compound, system, method, remark, "solution energy E_sol (gas-phase reference, negative = bound) [eV]", ΔZPE of dissolution [eV]
organosilicate glass (SiCOH) with CH3/Si = 1/3 (Si₃₀C₁₀O₅₅H₃₀ model), "one CO molecule, at one cell's lowest site, centred 3.27 Å from the nearest atom of the undisturbed glass, closest contact O to H 2.89 Å", r2SCAN+rVV10, not checked against measurements; the glass is a bond-switching model; a lower site may be missing, -0.28, 0.02